crystal  case  theory  remark  mean energy of the lowest minority-spin V d level in the conduction band (above the valence band edge) [eV]  bottom of the lowest minority-spin V d level in the conduction band (above the valence band edge) [eV]  top of the lowest minority-spin V d level in the conduction band (above the valence band edge) [eV]  filling of the lowest minority-spin V d level in the conduction band [%]  share on V of the lowest minority-spin V d level in the conduction band [%]
β-Ga₂O₃:V (C2/m) with [V] = 1.6×10²¹ cm⁻³ (4.17% of the Ga sites)  r2SCAN cell dimensions of the dopant-free crystal, periodic neutral dopants on 6-coordinate sites with O ligands, local point group m, spin-orbit effects excluded  r2SCAN  not checked against measurements  4.65  4.49  4.85  0.0  82